Computed values

With PET-OMat-S (machine-learned potential), we obtain for monoclinic Co6PtNi intermetallic [C2/m] (uniaxially strained by +1.2% along [100]) an energy relative to the unstrained cell of 1.021 meV/atom and a uniaxial stress, positive in tension of 2.337 GPa.
Calculations on tetragonal MgCu2WN4 (magnesium copper tungsten nitride) [I-42m] (uniaxially strained by -1.5% along [100]) with PET-MAD-S 1.6 (machine-learned potential) yield an energy relative to the unstrained cell of 0.649 meV/atom and a uniaxial stress, positive in tension of -1.251 GPa.